Computed values

alunite (KAl3(SO4)2(OH)6) | MS2, Reuss's bound, as under hydrostatic pressure | incompressibility: 52 GPa
hexagonal BaV6O11 (P63/mmc, No. 194) | BLYP | incompressibility: 171 GPa
sphene (calcium titanium silicate) (C2/c, No. 15) | BLYP, Reuss's bound, as under hydrostatic pressure | incompressibility: 111 GPa; vs measured: bulk modulus = 131.4 GPa (titanite A2/a, isothermal, high-pressure A2/a phase, fit to data above 3.6 GPa, K' fixed at 4, high-pressure X-ray diffraction)
zinc-blende aluminum antimonide | rev-vdW-DF2 | incompressibility: 51 GPa; vs measured: bulk modulus = 59.3 GPa (sphalerite, 300 K, from elastic constants, ultrasonic wave propagation)